{"compound": "Si(100)-(2×1), with one H on each dimer atom, carrying the product of Mo(cht)(CO)3 → Mo(cht)(CO)2* + CO", "system": "reaction Mo(cht)(CO)2* + H2 → Mo(cht)(CO)(H2)* + CO, 1.18 nm² surface unit cell, gas-phase pressure of 10 Pa", "method": "transition-state theory on rev-vdW-DF2//r2SCAN+rVV10", "remark": "not checked against measurements; the saddle may be that of another motion; with estimated vibrations", "log10 of the rate constant of the reaction from the adsorbed state in s⁻¹ (250 °C)": -4.8}
{"compound": "amorphous SiO2 with 4.1 OH per 100 Å² of surface", "system": "reaction RuCpEt(CO)2 → Ru(C5H5)Et(CO)* + CO (RuCpEt(CO)2 = dicarbonyl(cyclopentadienyl)(ethyl)ruthenium) at a full inhibitor layer of bis(dimethylamino)dimethylsilane (bound by SiMe2(NMe2)2 + H* → SiC4H12N* + C2H7N; 2.1 per nm²), less one molecule per cell,, 1.45 nm² surface unit cell, gas-phase pressure of 10 Pa", "method": "transition-state theory on optB88-vdW//r2SCAN+rVV10", "remark": "not checked against measurements; from a constrained structure, not a true saddle; one patch of a glass that a learned potential made; the reference layer relaxed to a lower form; the slab has a lower form; with estimated vibrations", "log10 of the rate constant of the reaction from the adsorbed state in s⁻¹ (250 °C)": -11.1}
{"compound": "clean W(110) surface", "system": "reaction Mo(NtBu)2(NMe2)2 → Mo(NtBu)(NMe2)2* + NtBu* (Mo(NtBu)2(NMe2)2 = bis(tert-butylimido)bis(dimethylamido)molybdenum) at a full inhibitor layer of aniline (bound by aniline → C6H6N* + ½ H2; 2.7 per nm²), less one molecule per cell,, 1.48 nm² surface unit cell, gas-phase pressure of 10 Pa", "method": "transition-state theory on optB88-vdW//r2SCAN+rVV10", "remark": "not checked against measurements; from a constrained structure, not a true saddle; with estimated vibrations", "log10 of the rate constant of the reaction from the adsorbed state in s⁻¹ (250 °C)": -13.7}
{"compound": "Si0.5Ge0.5(100)-(2×1), with one Cl on each dimer atom", "system": "reaction SiH3Cl → SiH3* + Cl* (opening one of the surface's Si-Ge bonds), 1.22 nm² cell, gas at 10 Pa", "method": "transition-state theory on rev-vdW-DF2//r2SCAN+rVV10", "remark": "this method missed its lab check on sticking probabilities; a lower path may exist; one random arrangement of the alloy; with estimated vibrations", "log10 of the rate constant of the reaction from the adsorbed state in s⁻¹ (250 °C)": -10.5}
{"compound": "adsorbate-free amorphous Al2O3", "system": "reaction [C6H6N]* + HfCl4 → Cl* + [C6H6N]HfCl3 at a full inhibitor layer of aniline (bound by aniline → C6H6N* + H*; 2.7 per nm²), less one molecule per cell,, 1.11 nm² surface unit cell, gas-phase pressure of 10 Pa", "method": "transition-state theory on ωB97M-V//r2SCAN+rVV10", "remark": "not checked against measurements; from a constrained structure, not a true saddle; one patch of a glass that a learned potential made; the products lie above the transition state; with estimated vibrations", "log10 of the rate constant of the reaction from the adsorbed state in s⁻¹ (250 °C)": -3.1}
{"compound": "clean CoSi2(111) terminated by a Si-Co-Si trilayer", "system": "reaction Hf(NMe2)4 → C8H23HfN4* + H* (by C-H scission; Hf(NMe2)4 = tetrakis(dimethylamido)hafnium) at a full inhibitor layer of (dimethylamino)trimethylsilane (bound by SiMe3(NMe2) → SiC5H14N* + H*; 2.7 per nm²), 1.10 nm² surface unit cell, gas-phase pressure of 10 Pa", "method": "transition-state theory on optB88-vdW//r2SCAN+rVV10", "remark": "not checked against measurements; from a constrained structure, not a true saddle; with estimated vibrations", "log10 of the rate constant of the reaction from the adsorbed state in s⁻¹ (250 °C)": -31.8}
{"compound": "OH-terminated monoclinic HfO2(-111) (2.3 terminal and 2.3 bridging OH nm⁻²)", "system": "reaction Ru(EtCp)2 → Ru(EtCp)* + EtCp* (Ru(EtCp)2 = bis(ethylcyclopentadienyl)ruthenium), 1.31 nm² surface unit cell, gas-phase pressure of 10 Pa", "method": "transition-state theory on optB88-vdW//r2SCAN+rVV10", "remark": "r2SCAN+rVV10 missed its lab check on sticking probabilities; with estimated vibrations", "log10 of the rate constant of the reaction from the adsorbed state in s⁻¹ (250 °C)": -11.0}
{"compound": "model of the native oxide film on cobalt, wurtzite CoO(0001) with bridging OH at a surface density of 5.7 nm⁻²", "system": "reaction Ru(tmm)(CO)3 → Ru(tmm)(CO)2* + CO (Ru(tmm)(CO)3 = tricarbonyl(trimethylenemethane)ruthenium) at a full inhibitor layer of aniline (bound by aniline + OH* → C6H6N* + H2O; 3.6 per nm²), less one molecule per cell,, 1.40 nm² surface unit cell, gas-phase pressure of 10 Pa", "method": "transition-state theory on HSE06-D3(BJ)//r2SCAN+rVV10", "remark": "not checked against measurements; from a constrained structure, not a true saddle; with estimated vibrations", "log10 of the rate constant of the reaction from the adsorbed state in s⁻¹ (250 °C)": -7.2}
{"compound": "clean Cu(111) surface", "system": "reaction Ru(dmpd)2 → Ru(dmpd)* + dmpd* (Ru(dmpd)2 = bis(2,4-dimethylpentadienyl)ruthenium), 1.48 nm² surface unit cell, gas-phase pressure of 10 Pa", "method": "transition-state theory on optB88-vdW//r2SCAN+rVV10", "remark": "r2SCAN+rVV10 missed its lab check on sticking probabilities; from a constrained structure, not a true saddle; with estimated vibrations", "log10 of the rate constant of the reaction from the adsorbed state in s⁻¹ (250 °C)": -3.6}
{"compound": "amorphous WO3 with 4.1 OH per nm² (a model of tungsten's native oxide)", "system": "reaction O-H* + MoCl5 → O-MoCl4* + HCl at a full inhibitor layer of acetic acid (bound by AcOH + OH* → C2H3O2* + H2O; 3.4 per nm²), less one molecule per cell,, 1.46 nm² cell, gas at 10 Pa", "method": "transition-state theory on optB88-vdW//r2SCAN+rVV10", "remark": "not checked against measurements; an unconfirmed saddle; may be too low, as electrons probably enter the slab's coarsely sampled conduction band; one patch of a glass that a learned potential made; with estimated vibrations", "log10 of the rate constant of the reaction from the adsorbed state in s⁻¹ (400 °C)": 3.0}
{"compound": "bare C54-TiSi2(001)", "system": "reaction C5H13O2Si* + H2O → C5H14O3Si + H* at a full inhibitor layer of trimethoxy(propyl)silane (bound by Si(nPr)(OMe)3 → SiC5H13O2* + CH3O*; 1.3 per nm²), 1.57 nm² cell, gas at 10 Pa", "method": "transition-state theory on optB88-vdW//r2SCAN+rVV10", "remark": "r2SCAN+rVV10 missed its lab check on layers' densities and losses; a higher saddle may lie on the way; other bonds change too; the slab has a lower form; with estimated vibrations", "log10 of the rate constant of the reaction from the adsorbed state in s⁻¹ (250 °C)": 4.9}
{"compound": "amorphous Si2N2O with 1.7 NH2, 3.4 OH and 3.4 NH per nm²", "system": "reaction N-H* + Ru(PhEt)(Et-chd) → N-Ru(Et-chd)(PhEt·H)* (Ru(PhEt)(Et-chd) = (1-ethyl-1,4-cyclohexadiene)(ethylbenzene)ruthenium), 1.18 nm² cell, gas at 10 Pa", "method": "transition-state theory on HSE06-D3(BJ)//r2SCAN+rVV10", "remark": "r2SCAN+rVV10 missed its lab check on sticking probabilities; a lower path may exist; crowded by its periodic images; its edge-sharing tetrahedra may be unusually reactive; one patch of a glass that a learned potential made; the slab has a lower form; with estimated vibrations", "log10 of the rate constant of the reaction from the adsorbed state in s⁻¹ (250 °C)": -8.0}
{"compound": "Ge(100) (2×1) reconstructed surface with every dimer atom capped by one H", "system": "reaction Ge-H* + Si2H6 → Ge-SiH3* + SiH4, 1.28 nm² surface unit cell, gas-phase pressure of 10 Pa", "method": "transition-state theory on rev-vdW-DF2//r2SCAN+rVV10", "remark": "this method missed its lab check on sticking probabilities; other bonds change too; with estimated vibrations", "log10 of the rate constant of the reaction from the adsorbed state in s⁻¹ (250 °C)": -3.7}
{"compound": "TiN (100), bare", "system": "reaction Mo(CO)6 → Mo(CO)5* + CO* at a full inhibitor layer of butanethiol (bound by BuSH → C4H9S* + ½ H2; 5.6 per nm²), 1.78 nm² surface unit cell, gas-phase pressure of 10 Pa", "method": "transition-state theory on optB88-vdW//r2SCAN+rVV10", "remark": "not checked against measurements; from a constrained structure, not a true saddle; its electronic state is in doubt; the reference layer relaxed to a lower form; with estimated vibrations", "log10 of the rate constant of the reaction from the adsorbed state in s⁻¹ (250 °C)": -38.4}
{"compound": "disordered RuO2 layer on Ru(0001), with 3.8 OH per nm² (a model of ruthenium's native oxide)", "system": "reaction O-[C4H12NSi]* + Hf(NMe2)4 → O-Hf(NMe2)3* + [C4H12NSi]NMe2 (Hf(NMe2)4 = tetrakis(dimethylamido)hafnium) at a full inhibitor layer of bis(dimethylamino)dimethylsilane (bound by SiMe2(NMe2)2 + H* → SiC4H12N* + C2H7N; 1.9 per nm²), 1.57 nm² cell, gas at 10 Pa", "method": "transition-state theory on rev-vdW-DF2//r2SCAN+rVV10", "remark": "not checked against measurements; from a constrained structure, not a true saddle; its electronic state is in doubt; one patch of a glass that a learned potential made; with estimated vibrations", "log10 of the rate constant of the reaction from the adsorbed state in s⁻¹ (250 °C)": 0.4}
{"compound": "clean Co(0001) surface", "system": "reaction Ru(tmm)(CO)3 → C7H5O3Ru* + H* (by C-H scission; Ru(tmm)(CO)3 = tricarbonyl(trimethylenemethane)ruthenium) at a full inhibitor layer of trimethoxy(propyl)silane (bound by Si(nPr)(OMe)3 → SiC6H15O3* + ½ H2; 1.4 per nm²), 1.47 nm² surface unit cell, gas-phase pressure of 10 Pa", "method": "transition-state theory on optB88-vdW//r2SCAN+rVV10", "remark": "not checked against measurements; from a constrained structure, not a true saddle; the inhibitors move aside, over an unknown barrier; the rate leaves out the wait in a deeper state, so may be far too fast; the top may be a constrained point on the way into the layer; with estimated vibrations", "log10 of the rate constant of the reaction from the adsorbed state in s⁻¹ (250 °C)": 7.6}
{"compound": "amorphous Si3N4 with 4.3 NH2 and 4.3 NH per nm², carrying the product of RuCpEt(CO)2 → RuC9H10O2* (with new covalent bonds)", "system": "reaction Ru(C5H5)Et(CO)2* + H2 → RuH(C5H5)(CO)2* + C2H6, 1.16 nm² surface unit cell, gas-phase pressure of 10 Pa", "method": "transition-state theory on optB88-vdW//r2SCAN+rVV10", "remark": "not checked against measurements; a higher saddle may lie on the way; an approximate top, which may be no true saddle; its edge-sharing tetrahedra may be unusually reactive; one patch of a glass that a learned potential made; the adsorbed and transition states count from slightly different forms of the surface; the reference surface relaxed to a lower form; the slab has a lower form; with estimated vibrations", "log10 of the rate constant of the reaction from the adsorbed state in s⁻¹ (250 °C)": -7.0}
{"compound": "amorphous MoO3 with 4.1 OH/nm² (model of the native oxide on Mo)", "system": "reaction O-[C4H12NSi]* + MoO2Cl2 → O-MoOCl2(O[C4H12NSi])* at a full inhibitor layer of bis(dimethylamino)dimethylsilane (bound by SiMe2(NMe2)2 + H* → SiC4H12N* + C2H7N; 2.0 per nm²), 1.46 nm² surface unit cell, gas-phase pressure of 10 Pa", "method": "transition-state theory on optB88-vdW//r2SCAN+rVV10", "remark": "not checked against measurements; one patch of a glass that a learned potential made; with estimated vibrations", "log10 of the rate constant of the reaction from the adsorbed state in s⁻¹ (400 °C)": 1.4}
{"compound": "clean Ru(0001) surface", "system": "reaction [C4H9S]* + Ta(NtBu)(NMe2)3 → NMe2* + [C4H9S]Ta(NtBu)(NMe2)2 (Ta(NtBu)(NMe2)3 = (tert-butylimido)tris(dimethylamido)tantalum) at a full inhibitor layer of butanethiol (bound by BuSH → C4H9S* + ½ H2; 5.7 per nm²), less one molecule per cell,, 1.57 nm² surface unit cell, gas-phase pressure of 10 Pa", "method": "transition-state theory on optB88-vdW//r2SCAN+rVV10", "remark": "not checked against measurements; from a constrained structure, not a true saddle; with estimated vibrations", "log10 of the rate constant of the reaction from the adsorbed state in s⁻¹ (250 °C)": -40.3}
{"compound": "clean Mo(110) surface", "system": "reaction Ru(tmm)(CO)3 → Ru(tmm)(CO)2* + CO* (Ru(tmm)(CO)3 = tricarbonyl(trimethylenemethane)ruthenium) at a full inhibitor layer of acetylacetone (enol) (bound by Hacac → C5H7O2* + ½ H2; 3.3 per nm²), less one molecule per cell,, 1.54 nm² surface unit cell, gas-phase pressure of 10 Pa", "method": "transition-state theory on optB88-vdW//r2SCAN+rVV10", "remark": "not checked against measurements; from a constrained structure, not a true saddle; the top may be a constrained point on the way into the layer; the top may be too high; with estimated vibrations", "log10 of the rate constant of the reaction from the adsorbed state in s⁻¹ (250 °C)": 3.7, "log10 of the reverse rate constant in s⁻¹ (250 °C)": 1.3, "log10 of the forward rate per site in s⁻¹, ignoring the reverse reaction (250 °C)": -4.0}
{"compound": "bare cubic TaN(100), distorted", "system": "reaction Mo(cht)(CO)3 → MoC10H8O3* (in which its C bonds to the surface's N; Mo(cht)(CO)3 = tricarbonyl(cycloheptatriene)molybdenum), 1.54 nm² cell, gas at 10 Pa", "method": "transition-state theory on optB88-vdW//r2SCAN+rVV10", "remark": "r2SCAN+rVV10 missed its lab check on sticking probabilities; a structure isn't fully relaxed; its electronic state is in doubt; the adsorbed molecule has a nearly broken bond; the ideal slab's distortion is peculiar to this cell; with estimated vibrations", "log10 of the rate constant of the reaction from the adsorbed state in s⁻¹ (250 °C)": -2.9}